At the r2SCAN on HSE06 geometries level, Ga on Al's site next to Mg on Al's site in alpha-Al2O3 (R-3c) (charge +2, spin 3/2, about C1 symmetry, nucleus: O with 3 Al at 1.90 to 1.99 Å, 2.69 Å from the atom with the most spin, the lower in isotropic coupling's size of 2 such) (remark: in a test radical the isotropic part was over 25% off the all-electron value) shows an a_iso(¹⁷O) of -31.6 MHz and a ¹⁷O anisotropic HFCC A_aniso (A∥ = A_iso + 2A_aniso) of -36.6 MHz.